With PBEsol on HSE06 geometries, we obtain for a substitutional Zn impurity at the Ga site adjacent to a N vacancy defect in wurtzite GaN in P63mc (charge +1, spin 1/2, about Cs symmetry, nucleus: Ga with 3 N at 1.89 Å, 3.51 Å from the atom with the most spin) (remark: this charge is never the stable one; the isotropic part lacks core polarization) a ⁶⁹Ga isotropic hyperfine coupling of 52.6 MHz and a dipolar hyperfine coupling T(⁶⁹Ga) (A∥ = A_iso + 2T) of 24.1 MHz.